Calculated properties

Au₂InSn (space group Cm) | DFT-PBEsol (remark: doubtful) | total-energy difference E − E(ordered R3m) 19.27 meV atom⁻¹
KNa2Au3AsP (space group Cm), Cm order | DFT-r2SCAN (remark: doubtful: it includes the strain energy of another functional's geometry) | total-energy difference E − E(ordered R3m) 0.425 meV atom⁻¹
Rb₃K₂CuAsP (space group R-3m), ordered, space group R-3m, 100% unlike pairs | DFT (LDA) (remark: doubtful: it includes the strain energy of another functional's geometry) | total-energy difference E − E(ordered R3m) 0.003 meV atom⁻¹
CdZn₃Se₃Te (space group Ima2) | DFT (LDA) (remark: doubtful: it includes the strain energy of another functional's geometry) | total-energy difference E − E(ordered R3m) 2.231 meV atom⁻¹
Bi₃InSe₆ (space group R-3m), ordered, space group R-3m, 0% unlike pairs | optPBE-vdW (remark: doubtful: it includes the strain energy of another functional's geometry) | total-energy difference E − E(ordered R3m) 4.488 meV atom⁻¹
Bi₃SbTe₆ (space group R-3m), ordered, space group R-3m, 0% unlike pairs | DFT-HSE06 (remark: doubtful: it includes the strain energy of another functional's geometry) | total-energy difference E − E(ordered R3m) -0.067 meV atom⁻¹
TaRuCu₃Pt (space group Cc) | DFT-HSE06 (remark: doubtful: it includes the strain energy of another functional's geometry) | total-energy difference E − E(ordered R3m) -11.50 meV atom⁻¹
BeZn₃TeS₃ (space group R3m), ordered, space group Cm, 50% unlike pairs | LDA+U | total-energy difference E − E(ordered R3m) 0.000 meV atom⁻¹
AgInSe2 (space group P1) | DFT-PBEsol | total-energy difference E − E(ordered R3m) -22.97 meV atom⁻¹
SrLaAsSe (space group P2₁/m) | DFT-r2SCAN | total-energy difference E − E(ordered R3m) 0.522 meV atom⁻¹
Pb₃MgSnSe₅ (space group R-3m), ordered, space group R-3m, 33% unlike pairs | MS1 (remark: doubtful: it includes the strain energy of another functional's geometry) | total-energy difference E − E(ordered R3m) 0.078 meV atom⁻¹
Be₃ZnTe₃S (space group Ima2) | DFT (LDA) (remark: doubtful: it includes the strain energy of another functional's geometry) | total-energy difference E − E(ordered R3m) 3.545 meV atom⁻¹
Cs₅AuAsP (space group R-3m), ordered, space group R-3m, 100% unlike pairs | DFT-HSE06 | total-energy difference E − E(ordered R3m) -0.002 meV atom⁻¹
Cs2K2CdAsP (space group R-3m), R-3m order with 0% unlike pairs | MS1 (remark: doubtful: it includes the strain energy of another functional's geometry) | total-energy difference E − E(ordered R3m) -0.073 meV atom⁻¹
NbCo₃NiAg (space group Cm), ordered, space group Cm, 33% unlike pairs | DFT-r2SCAN (remark: doubtful) | total-energy difference E − E(ordered R3m) 6.123 meV atom⁻¹